Simulation summary

MgHg2Se2S in Cmc21 was studied in r2SCAN+rVV10 shifted to the HSE06 gap, where its long-wavelength refractive index equals 2.63, its ε_∞ equals 6.89, its refractive index n (λ = 589 nm) equals 2.82, its zero-frequency electronic birefringence Δn(0) equals 0.024, its birefringence Δn at 589 nm equals 0.072 and its direct-transition absorption onset at α = 1 × 10⁴ cm⁻¹ equals 1.34 eV.

Within r2SCAN meta-GGA, PtIr5La8 in I-4 is found to have a worst-axis ρ_0λ of 31.0 ×10⁻¹⁶ Ω m².

Within r2SCAN+U shifted to the HSE06 gap, Sr2NiRhO6 in P21/c is found to have a theoretical E_onset − E_g of 0.08 eV, a direct-transition absorption onset at α = 10 × 10⁴ cm⁻¹ of 1.49 eV, an absorption coefficient at 589 nm from direct transitions of 44 per μm and an ideal solar conversion efficiency of a 0.5 micron thick PV cell without phonon-assisted absorption of 31.2 %.

Within r2SCAN meta-GGA, Ca2Sr in I4/mmm is found to have a saturation magnetisation μ_0M_s of 0.014 T and a DOS spin polarization at E_F of -6 %.

ZnY6Te3Se2 in C2/m was studied in r2SCAN+rVV10, where its number of electrons in occupied 4d states per Y atom equals 2.2, its Y 4d-band center vs. E_F (occupied states) equals -2.90 eV, its number of electrons in occupied 3d states per Zn atom equals 9.9, its Zn 3d-band center vs. E_F (occupied states) equals -7.17 eV, its number of electrons in occupied 5s states per Te atom equals 1.6 and its Te 5s-band center vs. E_F (occupied states) equals -12.59 eV.

Cs4Y2O6 in C2/m was studied in r2SCAN meta-GGA, where its effective mass of electrons along the ab-plane normal equals 0.85 m0, its electron effective mass along [010] equals 1.0 m0 and its m_e* along a equals 2.1 m0.

Within r2SCAN meta-GGA, Ca2Ni3Ge in R-3m is found to have a DOS at E_F of 0.56 per eV per atom.

Within r2SCAN meta-GGA, SnAgPr in P63mc is found to have an average volume per atom of 25.8 Å³/atom.

Within r2SCAN meta-GGA, Sn2Ni2Gd in P4/nmm is found to have a DOS at E_F of 0.47 per eV per atom.

BiSn3As4 in Cmmm was studied in r2SCAN+rVV10, where its reflectivity for light of wavelength 450 nm equals 82 %, its reflectivity for light of wavelength 550 nm equals 79 %, its reflectivity for light of wavelength 633 nm equals 79 % and its reflectivity for light of wavelength 650 nm equals 79 %.

Within r2SCAN meta-GGA, RhGdLiSb in F-43m is found to have a CBM effective mass of 0.42 m0.

ZnPdMgY in F-43m was studied in r2SCAN meta-GGA, where its number of electrons in occupied 4d states per Y atom equals 2.6, its Y 4d-band center vs. E_F (occupied states) equals -2.00 eV, its number of electrons in occupied 4d states per Pd atom equals 9.4, its Pd 4d-band center vs. E_F (occupied states) equals -3.07 eV, its number of electrons in occupied 3d states per Zn atom equals 10 and its Zn 3d-band center vs. E_F (occupied states) equals -7.38 eV.

C8HCsN4O2 in P-1 was studied in r2SCAN+SOC, where its SOC-induced valence-band spin splitting equals 0.00 meV, its valence-band spin-splitting coefficient α equals 0.00 eV Å, its spin-splitting energy ΔE (CB) equals 0.00 meV and its spin-splitting strength α in the conduction band equals 0.00 eV Å.

GaNi4Ca2As3 in P-4m2 was studied in r2SCAN meta-GGA, where its number of electrons in occupied 3d states per Ni atom equals 8.9, its Ni 3d-band center vs. E_F (occupied states) equals -2.03 eV, its number of electrons in occupied 4s states per Ga atom equals 1.4, its Ga 4s-band center vs. E_F (occupied states) equals -6.76 eV, its number of electrons in occupied 4p states per Ga atom equals 2.5 and its number of electrons in occupied 4s states per As atom equals 1.7.

Na2ErWO4(PO4) in Ibca was studied in r2SCAN meta-GGA, where its principal EFG component V_zz at the Na site equals -1.63 ×10²¹ V/m², its (V_xx − V_yy)/V_zz at the Na site equals 0.44, its magnitude of e²qQ/h at the Na site equals 4.10 MHz, its highest ν_NQR(Na) equals 2.12 MHz, its principal EFG component V_zz at the W site equals -10.6 ×10²¹ V/m² and its (V_xx − V_yy)/V_zz at the W site equals 0.86.

Within r2SCAN+rVV10 shifted to the HSE06 gap, Al2SbP in P-4m2 is found to have a theoretical E_onset − E_g of 0.80 eV, a direct-transition absorption onset at α = 10 × 10⁴ cm⁻¹ of 3.26 eV, an absorption coefficient at 589 nm from direct transitions of 1.1 per μm and an ideal solar conversion efficiency of a 0.5 micron thick PV cell without phonon-assisted absorption of 15.9 %.